* CdCl2-type cobalt(II) chloride, T/K = 600: r²SCAN+U+rVV10 wavenumber below which modes carry 50% of the heat in a polycrystal with 100 nm grains 73 cm^-1, wavenumber below which modes carry 90% of the heat in a polycrystal with 100 nm grains 143 cm^-1
* ZnIn2SnO6 (R3), T/K = 600: DFT (r2SCAN) wavenumber below which modes carry 50% of the heat in a polycrystal with 100 nm grains 70 cm^-1, wavenumber below which modes carry 90% of the heat in a polycrystal with 100 nm grains 188 cm^-1
* Mg2MnTaO6 (P1), at 600 K: r²SCAN+U wavenumber below which modes carry 50% of the heat in a polycrystal with 100 nm grains 83 cm^-1, wavenumber below which modes carry 90% of the heat in a polycrystal with 100 nm grains 307 cm^-1
* KLi2As (Pmmn), T/K = 300: DFT (r2SCAN) wavenumber below which modes carry 50% of the heat in a polycrystal with 100 nm grains 65 cm^-1, wavenumber below which modes carry 90% of the heat in a polycrystal with 100 nm grains 138 cm^-1
* KLaPdO3 (C2/m), T/K = 300: DFT (r2SCAN) wavenumber below which modes carry 50% of the heat in a polycrystal with 100 nm grains 68 cm^-1, wavenumber below which modes carry 90% of the heat in a polycrystal with 100 nm grains 310 cm^-1
* Nd2Sn2O7 (neodymium stannate) (Fd-3m), T/K = 600: DFT (r2SCAN) wavenumber below which modes carry 50% of the heat in a polycrystal with 100 nm grains 61 cm^-1, wavenumber below which modes carry 90% of the heat in a polycrystal with 100 nm grains 240 cm^-1
* CoSiF6 (R-3), at 300 K: r²SCAN+U wavenumber below which modes carry 50% of the heat in a polycrystal with 100 nm grains 77 cm^-1, wavenumber below which modes carry 90% of the heat in a polycrystal with 100 nm grains 224 cm^-1
* Ba3PdSn2O9 (P-3m1), T/K = 300: DFT (r2SCAN) wavenumber below which modes carry 50% of the heat in a polycrystal with 100 nm grains 101 cm^-1, wavenumber below which modes carry 90% of the heat in a polycrystal with 100 nm grains 473 cm^-1